We ran rev-vdW-DF2 on the reaction cyclo[C(CH2CH3)CH2CH2CH2CH]* → cyclo[C(CH2CH3)CH2CH2CHCH]* + H* on Ru(0001) (remark: not checked against measurements) and found that its surface reaction energy ΔE, each adsorbate in its own cell is -0.47 eV.
When gaseous ReO2Cl3 (name: trichlorodioxorhenium) is calculated with binary-encounter-Bethe (BEB) theory on Hartree-Fock orbitals with an ωB97M-V threshold (remark: not checked against measurements; Hartree-Fock's electronic state may differ from DFT's), the total electron-impact ionization cross section Q_ion(100 eV) is 14.3 Å², the total electron-impact ionization cross section Q_ion(200 eV) is 11.7 Å², the total electron-impact ionization cross section Q_ion(500 eV) is 7.03 Å² and the total electron-impact ionization cross section Q_ion(1000 eV) is 4.30 Å².
We ran LAK on r2SCAN geometries on an O atom (bonded to 4 Zn; 3.91 Å from the defect) at an O vacancy (charge +2; the missing O was bonded to 4 Zn; nearest metals Zn at 2.0 Å, Zn at 2.1 Å, Zn at 2.2 Å, Zn at 2.8 Å and Zn at 3.3 Å) in amorphous In-Ga-Zn oxide (In:Ga:Zn = 1:1:4) (remark: such values missed their lab check; a learned potential made the glass; the sign means little, as η is near 1) and found that its NQCC C_Q for ¹⁷O is -2.70 MHz.
When wurtzite GaN with Sr on 12.5% of the cation sites and Hf on 12.5% of the cation sites (stress-free, one quasi-random Ga36Sr6Hf6N48 cell) is calculated with DFT-LDA (remark: not checked against measurements), the longitudinal bulk acoustic wave velocity along the c axis, open circuit is 6.36 km/s.
We ran GGA-PBEsol on zb-Al0.75Sc0.25N:Lu with Lu on 12.5% of cation sites (relaxed lattice parameters and positions (zero stress), one Al30Sc12Lu6N48 SQS, no configurational averaging) (remark: not checked against measurements) and found that its unit-cell edge length a is 4.579 Å.
When wurtzite-structure Al0.83Sc0.17N with 8.33% of its cation sites occupied by Ga (relaxed lattice parameters and positions (zero stress), one Al36Sc8Ga4N48 SQS, no configurational averaging) is calculated with r2SCAN+rVV10, the mean Born effective charge of Al, ⊥ c is 2.59 e, the Z*_33(Al), mean, with axis 3 along c is 2.72 e, the mean Born effective charge of Ga, ⊥ c is 2.58 e, the Z*_33(Ga), mean, with axis 3 along c is 2.75 e, the mean Born effective charge of Sc, ⊥ c is 2.98 e and the Z*_33(Sc), mean, with axis 3 along c is 3.24 e.
When CH adsorbed on the Si-terminated HfSi(210) surface (b < c < a) is calculated with rev-vdW-DF2, the nearest-neighbour C_ads–Si_surf distance is 1.86 Å, the nearest-neighbour C_ads–Hf_surf distance is 2.15 Å and the d_C–H of the adsorbed species is 1.10 Å.
We ran DD-PBE0 on HSE06 geometries on Sn_Si–O_i in quartz (SiO2) [#154] (charge +1, spin 1/2, about C1 symmetry, nucleus: Si with 4 O at 1.58 to 1.74 Å, 2.32 Å from the atom with the most spin) (remark: the isotropic part lacks core polarization) and found that its ²⁹Si isotropic hyperfine coupling constant is 12.2 MHz and its anisotropic HF interaction constant b for ²⁹Si (defined by A∥ = a + 2b) is -0.69 MHz.